First-principles data

YCo₂P₂ (P4/nmm, #129), ruthenium substituting for cobalt (4-fold site), 1 in every 16 substituted
functional: HSE06
remark: doubtful: the cells may be in different spin or electronic states, so their differences needn't come from the stated change
density of states within about 0.4 eV of the Fermi level: 0.241 states/eV per atom
spin polarisation near the Fermi level: 2.96 %
net spin moment of the cell: 9.359 μB
largest spin moment on one atom: 1.925 μB

Ti₃Mo₃Al₂ (R32, #155)
functional: PBEsol
density of states within about 0.4 eV of the Fermi level: 1.094 states/eV per atom

Mg₃Pd (P6₃cm, #185)
functional: LDA
density of states within about 0.4 eV of the Fermi level: 0.421 states/eV per atom

Y8SiSe3S4 (R-3m), Cl substituting for Se, 1 in 6
functional: r2SCAN
density of states within about 0.4 eV of the Fermi level: 0.367 states/eV per atom

L12-ordered Au₃Cu, cadmium substituting for copper, 1 in every 8 substituted
functional: HSE06
density of states within about 0.4 eV of the Fermi level: 0.249 states/eV per atom

Ba₂ZrMoO₆ (I4/mmm, #139), neutral vacancy on the barium sublattice, 30-atom supercell
functional: WC
density of states within about 0.4 eV of the Fermi level: 0.319 states/eV per atom
spin polarisation near the Fermi level: 8.42 %
net spin moment of the cell: 0.750 μB
largest spin moment on one atom: 0.825 μB

SrNi₆P₂ (P4/mmm, #123), neutral vacancy on the phosphorus sublattice, 36-atom supercell
functional: r2SCAN
density of states within about 0.4 eV of the Fermi level: 0.935 states/eV per atom
spin polarisation near the Fermi level: -35.12 %
net spin moment of the cell: 8.986 μB
largest spin moment on one atom: 0.925 μB

Nb₂NiS₄ (P1̄, #2)
functional: PBEsol
density of states within about 0.4 eV of the Fermi level: 0.654 states/eV per atom